Relaxed structures from a DFT study of O on N's site near the interface of SiO2 on Si3N4

They can include metastable forms and reference structures, such as a clean host or a free molecule. Learned potentials proposed many of the starting structures, and made any amorphous part.

A periodic cell (H11N80O76Si97, net moment 1 μB), relaxed in HSE06:
264
Lattice="11.3 0 0 0 11.3 0 0.0291 0.0511 25.4063" pbc="T T T"
Si 3.301 9.695 0.148
Si 6.92 8.634 0.236
O 6.423 10.169 0.18
O 9.069 5.916 0.341
O 10.539 10.589 0.329
N 1.859 6.492 0.355
N 10.791 7.891 0.461
O 3.982 11.124 0.518
Si 9.688 2.247 0.696
N 4.255 8.373 0.738
O 5.041 5.937 0.772
N 1.789 9.315 0.849
O 11.131 2.953 0.971
Si 1.201 2.026 1.085
Si 6.166 4.812 1.075
Si 5.474 10.976 1.182
N 8.346 3.096 1.263
Si 3.518 3.827 1.338
Si 10.053 6.633 1.409
N 6.25 1.071 1.608
O 2.63 2.508 1.683
N 5.131 3.545 1.736
N 9.289 0.865 1.822
N 6.651 7.97 1.822
Si 10.663 11.132 1.889
Si 7.792 1.598 2.037
N 11.247 5.53 2.01
Si 1.572 6.143 1.972
N 0.716 0.884 2.23
N 2.737 4.949 2.337
Si 5.049 8.415 2.304
N 7.163 5.289 2.41
Si 1.426 9.241 2.573
N 5.131 10.096 2.625
Si 5.564 2.196 2.742
Si 8.088 3.896 2.775
N 11.083 9.782 2.844
Si 7.42 6.927 2.946
N 9.175 7.126 2.888
H 10.399 9.04 2.934
N 1.544 7.564 3.067
N 7.138 2.554 3.385
Si 11.012 4.633 3.459
H 3.48 7.224 3.507
N 2.475 10.157 3.602
N 4.439 1.328 3.732
N 0.901 3.429 3.741
N 9.521 3.869 3.735
N 4.421 7.556 3.663
Si 4.094 10.875 3.702
Si 0.739 1.695 3.842
Si 2.403 4.247 3.856
H 9.761 1.902 4.09
N 10.482 1.296 4.446
Si 9.665 6.737 4.528
N 11.173 6.021 4.638
N 6.815 7.385 4.561
N 2.425 5.682 4.725
Si 1.355 6.933 4.722
N 1.987 1.147 4.922
N 3.429 3.54 5.023
N 8.445 5.575 5.096
Si 5.231 7.224 5.144
Si 1.88 10.716 5.145
Si 3.55 1.883 5.157
H 7.426 2.471 5.19
Si 9.031 4.039 5.448
N 0.301 10.437 5.686
Si 10.271 0.334 5.785
N 9.254 7.801 5.831
Si 7.78 6.863 5.905
N 8.058 2.732 5.954
Si 3.303 5.006 5.966
N 4.863 5.684 6.013
N 1.855 7.688 6.22
N 8.904 10.704 6.27
H 10.84 5.022 6.377
N 2.981 10.132 6.368
H 5.506 10.663 6.443
N 5.042 8.286 6.545
N 4.16 1.543 6.736
N 10.162 4.325 6.656
Si 3.334 8.517 6.835
Si 9.281 9.104 6.883
Si 4.239 11.134 6.994
N 10.709 0.871 7.327
N 2.276 5.167 7.374
Si 5.79 5.282 7.421
N 6.995 6.568 7.379
Si 0.337 10.66 7.393
Si 7.457 2.499 7.544
N 6.054 3.552 7.646
Si 1.819 6.784 7.747
N 7.677 9.175 7.723
Si 7.963 10.909 7.745
Si 6.314 8.145 7.839
N 6.78 0.882 7.916
N 10.74 9.297 7.948
Si 4.671 2.562 8.114
N 1.603 0.235 8.164
Si 10.237 3.81 8.246
N 0.571 3.176 8.276
N 3.158 7.669 8.344
Si 0.508 1.515 8.422
N 8.911 2.729 8.505
Si 1.948 4.07 8.637
N 4.196 10.855 8.726
N 4.913 5.542 8.847
N 3.257 3.1 8.903
N 0.565 6.953 8.932
Si 5.647 0.381 9.241
N 8.863 11.172 9.183
Si 0.223 8.608 9.29
Si 4.301 7.006 9.446
Si 2.573 10.979 9.44
N 5.612 8.147 9.454
Si 9.389 1.47 9.58
N 10.201 4.873 9.589
H 5.29 4.978 9.599
N 5.087 1.869 9.726
N 1.674 9.55 9.854
N 11.066 1.286 9.977
N 1.698 4.845 10.164
H 9.368 4.82 10.154
Si 0.232 5.748 10.199
N 6.457 10.652 10.291
Si 3.549 2.298 10.428
N 2.389 1 10.679
Si 8.04 11.184 10.672
Si 5.862 9.141 10.833
N 10.891 8.68 10.882
N 8.423 1.581 10.977
N 3.867 6.483 11.036
H 8.785 7.04 11.032
Si 0.635 0.861 11.369
Si 2.918 5.022 11.35
Si 1.16 9.209 11.452
N 3.651 3.476 11.719
N 11.154 6.254 11.834
Si 9.959 7.539 11.759
O 7.045 8.745 11.909
N 4.469 9.165 11.906
N 8.697 10.76 12.224
Si 3.758 7.633 12.311
N 0.936 10.672 12.264
N 2.03 8.011 12.383
Si 9.069 1.171 12.485
N 10.773 1.587 12.592
O 2.222 5.419 12.776
O 5.592 4.733 12.934
Si 1.142 6.617 12.921
Si 7.434 9.935 12.99
N 6.083 11.057 13.027
Si 4.515 3.531 13.255
N 9.598 8.166 13.309
Si 4.61 10.233 13.306
H 10.165 8.982 13.51
O 3.262 11.113 13.504
O 5.396 2.236 13.588
O 8.028 1.639 13.665
N 4.645 7.05 13.749
Si 1.701 10.739 13.779
Si 6.499 1.141 13.948
Si 5.998 5.96 13.907
O 7.444 6.75 13.879
Si 0.107 1.866 14.129
O 1.169 3.07 14.196
O 0.824 6.882 14.498
Si 8.401 7.936 14.508
O 0.929 0.558 14.611
O 3.585 3.727 14.614
N 7.564 9.438 14.639
O 1.516 9.419 14.658
N 4.845 9.54 14.891
O 10.239 2.119 15.192
Si 4.508 7.914 15.24
O 6.19 5.162 15.314
Si 2.232 3.274 15.414
Si 1.521 8.018 15.438
O 6.386 0.526 15.46
Si 6.283 10.187 15.618
O 3.037 7.627 15.822
O 9.103 7.744 15.947
O 2.421 1.862 16.242
O 5.615 7.39 16.33
O 1.511 4.345 16.447
Si 6.319 5.963 16.707
Si 10.236 1.95 16.789
O 10.492 5.78 16.829
O 0.797 8.241 16.854
O 8.758 1.483 17.168
Si 9.288 6.777 17.223
O 6.165 9.957 17.23
O 0.096 0.949 17.272
O 7.81 6.094 17.328
Si 1.7 0.879 17.369
Si 0.189 4.635 17.381
O 10.545 3.345 17.499
O 1.973 10.556 17.477
O 5.469 5.106 17.738
Si 1.225 9.228 18.078
O 4.696 2.773 18.388
Si 7.981 1.762 18.544
O 7.292 3.227 18.551
O 9.651 7.5 18.64
Si 5.843 10.752 18.61
O 6.839 0.684 18.725
O 2.278 1.55 18.728
Si 5.822 3.889 18.723
O 4.388 0.14 18.751
O 11.117 9.669 18.75
O 0.581 5.024 18.881
Si 3.84 1.618 19.133
O 2.117 8.34 19.129
Si 9.974 8.826 19.53
O 9.05 1.499 19.717
O 8.568 9.586 19.736
O 6.042 9.814 19.922
O 5.791 4.6 20.167
O 3.865 6.508 20.162
Si 2.52 7.4 20.404
Si 0.745 4.914 20.477
O 3.933 2.07 20.679
O 1.856 3.768 20.723
Si 7.386 9.827 20.832
O 1.325 6.388 20.867
O 10.56 8.703 21.05
Si 4.874 5.586 21.059
Si 8.978 0.968 21.242
O 10.668 4.502 21.279
Si 3.156 3.216 21.508
O 7.675 11.303 21.488
O 10.245 11.33 21.593
O 2.87 8.373 21.651
O 4.023 4.517 21.936
O 5.814 6.521 21.962
O 7.311 8.682 21.973
O 8.992 2.37 22.055
Si 10.829 9.92 22.117
O 1.117 10.191 22.298
Si 10.069 3.52 22.464
O 2.694 2.458 22.832
Si 6.853 7.383 22.847
Si 2.172 9.117 22.881
O 11.322 2.672 23.006
O 8.125 6.459 23.252
O 10.156 9.456 23.505
Si 1.439 2.937 23.696
O 9.362 4.309 23.691
O 1.481 4.615 23.77
O 1.274 8.11 23.784
O 3.253 9.714 23.923
O 3.716 6.523 23.987
Si 8.377 5.359 24.429
N 6.17 7.794 24.366
Si 2.577 5.502 24.591
H 9.627 1.81 24.73
O 1.533 1.887 24.928
O 6.964 4.775 25.017
Si 4.765 7.152 25.086
Si 10.007 9.266 25.097
O 3.388 4.235 25.197
Si 1.138 8.011 25.391
O 8.503 8.833 25.368

A periodic cell (H11N80O76Si97, charge -1), relaxed in HSE06:
264
Lattice="11.3 0 0 0 11.3 0 0.0291 0.0511 25.4063" pbc="T T T"
Si 1.099 7.981 0.013
Si 3.292 9.72 0.196
O 6.395 10.192 0.236
O 9.078 5.925 0.34
Si 6.903 8.667 0.27
O 10.534 10.6 0.322
N 1.852 6.512 0.373
N 10.775 7.902 0.466
O 3.966 11.142 0.577
Si 9.693 2.26 0.692
O 5.04 5.967 0.767
N 4.253 8.407 0.784
N 1.775 9.328 0.872
O 11.134 2.969 0.961
Si 1.201 2.036 1.083
Si 6.166 4.843 1.062
N 8.354 3.118 1.243
Si 3.519 3.845 1.328
Si 5.454 10.996 1.264
Si 10.052 6.641 1.422
N 6.252 1.106 1.584
O 2.633 2.523 1.652
N 5.14 3.578 1.696
N 9.288 0.882 1.809
N 6.645 7.991 1.848
Si 10.662 11.141 1.888
Si 7.789 1.62 2.021
N 11.246 5.537 2.012
Si 1.574 6.151 1.992
N 0.713 0.891 2.22
N 2.736 4.949 2.341
N 7.168 5.308 2.394
Si 5.053 8.465 2.362
Si 1.434 9.26 2.611
Si 5.562 2.237 2.712
N 5.154 10.132 2.718
Si 8.093 3.913 2.76
N 11.074 9.791 2.841
N 9.17 7.129 2.899
Si 7.412 6.937 2.958
H 10.39 9.053 2.95
N 1.536 7.564 3.088
N 7.141 2.582 3.366
Si 11.016 4.627 3.456
H 3.453 7.287 3.523
N 2.501 10.14 3.616
N 4.437 1.404 3.661
N 0.898 3.42 3.723
N 9.521 3.87 3.726
N 4.414 7.554 3.681
Si 0.735 1.684 3.849
Si 2.405 4.226 3.859
Si 4.164 10.921 3.901
H 9.74 1.878 4.079
N 10.469 1.283 4.436
Si 9.661 6.721 4.534
N 11.168 6.004 4.642
N 6.801 7.375 4.576
N 2.422 5.662 4.729
Si 1.353 6.913 4.739
N 1.966 1.146 4.929
N 3.407 3.508 5.034
Si 3.574 1.831 5.128
N 8.433 5.561 5.091
Si 1.912 10.701 5.142
H 7.417 2.468 5.179
Si 5.211 7.205 5.16
Si 9.026 4.026 5.439
N 0.305 10.427 5.668
Si 10.275 0.307 5.771
N 9.25 7.777 5.84
N 8.053 2.72 5.943
Si 7.771 6.846 5.91
Si 3.296 4.968 5.966
N 4.854 5.657 6.021
N 1.837 7.64 6.248
N 8.904 10.677 6.257
H 10.832 5.011 6.375
N 2.892 10.07 6.459
H 5.59 10.579 6.492
N 5.014 8.255 6.566
N 4.2 1.524 6.713
N 10.148 4.319 6.657
Si 4.261 11.085 6.798
Si 3.303 8.486 6.882
Si 9.285 9.086 6.883
N 10.696 0.849 7.318
N 2.268 5.128 7.377
Si 5.786 5.255 7.424
N 6.987 6.549 7.383
Si 0.359 10.642 7.369
Si 7.452 2.48 7.532
N 6.055 3.532 7.648
N 7.673 9.155 7.72
Si 7.959 10.891 7.726
Si 1.811 6.738 7.758
Si 6.302 8.129 7.837
N 6.79 0.865 7.899
N 10.748 9.283 7.938
Si 4.668 2.526 8.094
N 1.589 0.241 8.163
Si 10.227 3.797 8.244
N 0.555 3.16 8.28
Si 0.489 1.498 8.41
N 3.146 7.611 8.374
N 8.906 2.713 8.499
Si 1.944 4.035 8.637
N 4.195 10.827 8.648
N 3.257 3.073 8.897
N 4.921 5.506 8.86
N 0.551 6.926 8.938
Si 5.618 0.339 9.184
N 8.855 11.152 9.174
Si 0.23 8.592 9.275
Si 2.603 10.957 9.382
Si 4.305 6.967 9.454
N 5.609 8.117 9.459
Si 9.384 1.449 9.565
H 5.301 4.934 9.603
N 10.192 4.852 9.598
N 5.089 1.831 9.71
N 1.682 9.535 9.836
N 11.057 1.27 9.973
N 1.694 4.82 10.167
H 9.361 4.79 10.165
Si 0.227 5.725 10.2
N 6.44 10.636 10.273
Si 3.557 2.264 10.412
N 2.398 0.971 10.667
Si 8.018 11.175 10.651
Si 5.854 9.127 10.819
N 10.902 8.667 10.875
N 8.415 1.568 10.966
N 3.874 6.454 11.049
H 8.79 7.035 11.029
Si 0.651 0.839 11.342
Si 2.916 4.996 11.349
Si 1.174 9.197 11.432
N 3.658 3.452 11.713
N 11.153 6.239 11.839
Si 9.968 7.532 11.75
O 7.033 8.73 11.906
N 4.467 9.148 11.907
N 8.689 10.743 12.204
Si 3.759 7.615 12.307
N 0.941 10.654 12.256
N 2.034 7.997 12.381
Si 9.073 1.15 12.463
N 10.777 1.564 12.582
O 2.219 5.399 12.777
O 5.603 4.721 12.937
Si 1.145 6.604 12.917
Si 7.429 9.924 12.974
N 6.081 11.047 13.021
Si 4.521 3.517 13.24
N 9.605 8.16 13.304
Si 4.608 10.222 13.296
H 10.157 8.99 13.488
O 3.265 11.107 13.504
O 5.407 2.229 13.59
O 8.038 1.619 13.655
N 4.651 7.037 13.754
Si 1.703 10.729 13.767
Si 6.508 1.13 13.936
Si 6.003 5.951 13.907
O 7.451 6.74 13.885
Si 0.109 1.852 14.112
O 1.171 3.059 14.185
O 0.835 6.874 14.5
Si 8.407 7.936 14.499
O 0.933 0.548 14.607
O 3.591 3.718 14.604
N 7.565 9.433 14.629
O 1.525 9.414 14.659
N 4.846 9.535 14.887
O 10.248 2.117 15.184
Si 4.515 7.909 15.236
O 6.196 5.158 15.32
Si 2.236 3.273 15.397
Si 1.53 8.013 15.436
O 6.394 0.521 15.453
Si 6.285 10.184 15.606
O 3.046 7.621 15.826
O 9.107 7.753 15.944
O 2.423 1.866 16.238
O 5.625 7.393 16.331
O 1.518 4.35 16.429
Si 6.329 5.967 16.706
Si 10.243 1.963 16.78
O 10.502 5.794 16.825
O 0.812 8.242 16.857
O 8.762 1.51 17.162
Si 9.296 6.789 17.22
O 6.164 9.964 17.224
O 0.099 0.961 17.275
O 7.822 6.098 17.327
Si 1.704 0.889 17.367
Si 0.202 4.647 17.369
O 10.556 3.359 17.487
O 1.976 10.567 17.479
O 5.481 5.12 17.746
Si 1.23 9.236 18.078
O 4.704 2.794 18.402
Si 7.989 1.776 18.543
O 7.298 3.241 18.572
O 9.656 7.511 18.64
Si 5.848 10.765 18.6
O 4.396 0.16 18.749
O 6.848 0.696 18.708
O 2.284 1.563 18.724
Si 5.83 3.909 18.739
O 11.118 9.676 18.743
O 0.601 5.038 18.867
Si 3.844 1.635 19.138
O 2.124 8.364 19.141
Si 9.979 8.837 19.534
O 9.063 1.5 19.709
O 8.571 9.592 19.742
O 6.047 9.833 19.915
O 5.798 4.631 20.177
O 3.87 6.539 20.18
Si 2.523 7.428 20.423
Si 0.752 4.933 20.467
O 3.931 2.086 20.684
O 1.867 3.792 20.713
Si 7.386 9.845 20.835
O 1.325 6.408 20.86
O 10.571 8.719 21.05
Si 4.88 5.615 21.075
Si 8.987 0.982 21.24
O 10.67 4.521 21.255
Si 3.158 3.238 21.513
O 7.676 11.326 21.478
O 10.246 11.339 21.596
O 2.86 8.397 21.674
O 4.028 4.537 21.939
O 8.999 2.391 22.038
O 5.816 6.547 21.98
O 7.297 8.711 21.98
Si 10.829 9.929 22.132
O 1.115 10.207 22.32
Si 10.071 3.548 22.452
O 2.69 2.487 22.834
Si 6.843 7.42 22.875
Si 2.17 9.137 22.917
O 0.028 2.708 22.991
O 8.126 6.507 23.264
O 10.14 9.46 23.506
Si 1.437 2.969 23.704
O 9.353 4.347 23.66
O 1.478 4.649 23.767
O 1.264 8.128 23.805
O 3.703 6.571 24.002
O 3.247 9.736 23.96
Si 8.379 5.39 24.428
N 6.153 7.838 24.384
Si 2.57 5.537 24.603
H 9.637 1.83 24.722
O 1.519 1.901 24.916
O 6.963 4.809 24.999
Si 4.75 7.198 25.114
Si 9.993 9.276 25.106
O 3.383 4.265 25.187
O 8.483 8.861 25.369
